DFT results

EuGaAl3 (I-4m2) (-1% biaxial strain in the (001) plane) was studied in SevenNet-l3i5 (machine-learned potential), where its energy relative to the unstrained structure equals 0.924 meV/atom and its mean in-plane stress σ∥ (positive = tensile) equals -0.699 GPa. Within PET-OMAD-S (machine-learned potential), SnInAu₂Sb₂ (No. 160) (ε = +1.5% along [0001], all other strain components zero) is found to have an energy relative to the unstrained structure of 1.578 meV/atom and a uniaxial stress (tension positive) of 0.943 GPa.